DFT results

crystal & symmetry & system & functional & remark & surface energy γ [J/m^2] \\
\hline
Nb8In & I4/mmm & (110) surface, 20.8 Å film & rMS-RPBEl & doubtful: it includes the strain energy of another functional's geometry & 2.5 \\
rhombohedral Fe$_5$Al$_2$ & R$\bar{3}$m & (0001) facet, 11.6 Å thick layer & DFT-r2SCAN & doubtful: it includes the strain energy of another functional's geometry & 2.5 \\
monoclinic Ir$_3$Zn$_7$ & C2/m & (110) facet, 14.7 Å thick layer & DFT-r2SCAN & - & 1.6 \\
orthorhombic AlBP$_2$ & Pmn2$_1$ & (100) facet, 8.6 Å thick layer & DFT-r2SCAN & - & 0.7 \\
Mn3B2 & P4/mbm & (101) surface, 3.8 Å film & DFT-HSE06 & doubtful: it includes the strain energy of another functional's geometry & 2.3 \\
PuRu & Pm-3m & (110) surface, 9.4 Å film & PET-OMat-S (machine-learned potential) & - & 1.0 \\
monoclinic AgBS$_2$ & C2/c & (001) facet, 11.6 Å thick layer & DFT (LDA) & doubtful: it includes the strain energy of another functional's geometry & 0.5 \\
cubic TiRu$_2$Si & Fm$\bar{3}$m & (110) facet, 6.3 Å thick layer & optB88-vdW & doubtful: it includes the strain energy of another functional's geometry & 2.6 \\
Mn3B4 & Immm & (100) surface, 5.8 Å film & DFT-r2SCAN & doubtful & 2.9 \\
NiAl12 & Im-3 & (001) surface, 3.7 Å film & MACE-MPA-0 (machine-learned potential) & - & 1.0 \\
orthorhombic CaMgAuIn & Cmc2$_1$ & (110) facet, 8.2 Å thick layer & DFT-r2SCAN & - & 1.0 \\
YZrSe3 & P21/m & (010) surface, 3.8 Å film & PET-MAD-S 1.6 (machine-learned potential) & - & 0.4 \\
CmPd3 & Pm-3m & (111) surface, 7.1 Å film & DFT-HSE06 & not the ground state; doubtful: it includes the strain energy of another functional's geometry & 1.3 \\
hexagonal Ti$_3$Ni$_3$GeSi$_2$ & P$\bar{6}$2m & (10$\bar{1}$0) facet, 15.8 Å thick layer & DFT-PBEsol & - & 2.9 \\
orthorhombic Y$_6$RhZn$_5$ & Cmmm & (010) facet, 7.4 Å thick layer & MACE-MPA-0 (machine-learned potential) & - & 0.9 \\
tetragonal CePdAl$_3$ & - & (100) facet, 8.5 Å thick layer & DFT-PBEsol & - & 1.5 \\
RhPt4 & R-3m & (10-11) surface, 7.1 Å film & r²SCAN+rVV10+SOC & doubtful: it includes the strain energy of another functional's geometry & 2.5 \\
tetragonal Ag$_2$GaBS$_4$ & I$\bar{4}$ & (100) facet, 5.5 Å thick layer & DFT-r2SCAN & - & 0.6 \\
Mo3Ru2Ni & P-6m2 & (11-20) surface, 6.8 Å film & DFT-PBEsol & - & 2.9 \\
orthorhombic Ca$_2$NiCuSn$_4$ & Amm2 & (010) facet, 8.7 Å thick layer & PET-OMat-S (machine-learned potential) & - & 0.6 \\
orthorhombic SrCa$_2$Ir & Cmcm & (001) facet, 13.8 Å thick layer & DFT (LDA) & - & 0.8 \\
BaPdAs & P-6m2 & (11-20) surface, 8.6 Å film & rev-vdW-DF2 & - & 0.9 \\
V4Pd & Fmmm & (100) surface, 6.1 Å film & DFT-PBEsol & - & 2.6 \\
LiNbO3-type LiReO$_3$ & - & (11$\bar{2}$0) facet, 5.1 Å thick layer & DFT-HSE06 & doubtful: it includes the strain energy of another functional's geometry & 1.0 \\
monoclinic KNO$_2$ & P2$_1$/c & (010) facet, 4.8 Å thick layer & HSEsol & doubtful: it includes the strain energy of another functional's geometry & 0.2 \\
tetragonal Mg$_4$AgIn$_5$ & P4/mmm & (110) facet, 4.5 Å thick layer & DFT-PBEsol & - & 0.7 \\
La3Pt2Si4 & C2/m & (110) surface, 7.8 Å film & DFT-HSE06 & doubtful: it includes the strain energy of another functional's geometry & 1.3 \\
monoclinic Ga$_3$Al$_2$NP$_4$ & Cm & (010) facet, 3.7 Å thick layer & DFT-r2SCAN & - & 0.7 \\
tetragonal Mn$_2$CrGeN & I4/mcm & (100) facet, 5.2 Å thick layer & DFT-r2SCAN & doubtful & 1.2 \\
monoclinic AuIn$_6$Bi$_2$ & P2/m & (110) facet, 7.6 Å thick layer & DFT-PBEsol & - & 0.4 \\
hexagonal TaAs & P6$_3$/mmc & (11$\bar{2}$0) facet, 10.0 Å thick layer & DFT-PBEsol & - & 1.9 \\
monoclinic ordered In$_{0.25}$Al$_{0.75}$P & Cm & (010) facet, 3.9 Å thick layer & DFT-r2SCAN & - & 0.7 \\